{"formula": "6H-silicon carbide", "case": "initialized in form 2 of P63mc", "xc": "DFT (PBEsol)", "remark": "doubtful: it includes the strain energy of another functional's geometry", "energy relative to the R3m structure [meV/atom]": -0.80}